First-principles data

Crystal; Space group; System; Theory; Remark; Result
hexagonal InGaO3; P63/mmc; Ir substituting for Ga, 1 in 6; MS1; doubtful: the moment doesn't fit the electron count, so bands are partly filled on this k-mesh; "total magnetic moment per cell 1.501 μB; largest local magnetic moment (spin contribution) 1.006 μB"
Y3ZrO; Pm-3m; neutral Zr vacancy, 40-atom cell, from the pure elements; HSE06; doubtful: it includes the strain energy of another functional's geometry; ΔE_f 0.41 eV
Rh4CuNiAl6; C2/m; -; PET-OMat-S (machine-learned potential); -; formation energy per atom -0.84 eV atom⁻¹
HfZr5In6(001) surface; Immm; 19.8 Å thick film; r2SCAN+SOC; -; calculated band gap 0.00 eV
ScTi3(001) surface; Pmmn; 20.9 Å thick film; PET-OMat-S (machine-learned potential); -; surface energy γ 1.35 J m-2
Ca4Rh2Zn3; C2/m; -; PBEsol; -; V/N 22.6 Å3/atom
Li4TeO5; P-1; Pb substituting for Li (site 2 of 5), 1 in 16; r2SCAN; -; "cell length a 5.203 Å; b lattice parameter 5.332 Å; length of lattice vector c 8.356 Å; average distance from the impurity site to the 4 nearest atoms 2.418 Å; atomic volume change ΔΩ/Ω_0 12.64 %"
BiIn2SbTe6; Pm; freestanding sheet, 2 monolayers; EV93; -; calculated band gap 0.20 eV
CaIrO4; P21/c; substitutional Pt impurity at the Ir site, substitution level 1/4; r2SCAN+D3(BJ)-ATM; doubtful: it includes the strain energy of another functional's geometry; substitution energy 1.53 eV
SnGeSe2; -; freestanding sheet; vdW-DF-cx; -; electron affinity χ 3.53 eV
SrCa4O5(010) surface; C2/m; 3.4 Å thick film; PBEsol; -; electron affinity χ 1.35 eV
PdGa3(100) surface; Cmcm; 8.5 Å thick film; MS1; -; density of electronic states g(E) within roughly 0.2 eV on either side of the Fermi level 0.279 states/eV per atom
Sc5Ni4Zn(101) surface; P4/mmm; 12.4 Å thick film; r2SCAN; -; surface energy γ 1.89 J m-2
HfGeN2O; Cm; substitutional C impurity at the N site (next to 2 Ge and 1 Hf), substitution level 1/14; HSE06; doubtful: two programs disagree under PBEsol; largest local magnetic moment (spin contribution) 0.548 μB
CuAl5; -; film, in (110) orientation,, approximately 9 Å thick, {111} in cubic notation, with gallium replacing the outermost aluminum; LDA; -; density of electronic states g(E) within roughly 0.2 eV on either side of the Fermi level 0.383 states/eV per atom
FrGaSSe(100) surface; P-1; 11.1 Å thick film; PBEsol; -; surface energy γ 0.37 J m-2
cotunnite-type MnF2(001) surface; Pnma; 3.4 Å thick film; r2SCAN; not the ground state; largest local magnetic moment (spin contribution) 4.411 μB
Cs2CdNiF6; Fm-3m; -; B1WC; not the ground state; net spin moment 0.20 Bohr magnetons per atom
CrPS4; C2/m; freestanding sheet, layer number N = 1; r2SCAN+rVV10; -; net spin moment 0.50 Bohr magnetons per atom
Co5Ge; Cmmm; neutral Co vacancy (site 1 of 3), cell size N_atoms = 36; PBEsol; -; "density of electronic states g(E) within roughly 0.4 eV on either side of the Fermi level 1.222 states/eV per atom; spin polarisation of the electronic states near the Fermi level -44.64 %; total magnetic moment per cell 36.4 μB; largest local magnetic moment (spin contribution) 1.450 μB"
TaMo3S4Se4; Pm; -; HSE06+D3(BJ); doubtful: it includes the strain energy of another functional's geometry; formation energy per atom -0.94 eV atom⁻¹
In2Ga6Se7S; Cm; freestanding sheet, 2 monolayers; HSE06+D3; -; "mean NN distance 2.459 Å; height difference Δz between the highest and lowest atoms 13.70 Å; avg. interlayer spacing 8.374 Å"
Ag5Al2; P-1; substitutional In impurity at the Al site, substitution level 1/8; HSEsol; -; density of electronic states g(E) within roughly 0.4 eV on either side of the Fermi level 0.237 states/eV per atom
InAl2Ga2P3As2; Cm; -; PET-MAD-S 1.6 (machine-learned potential); -; formation energy per atom -0.53 eV atom⁻¹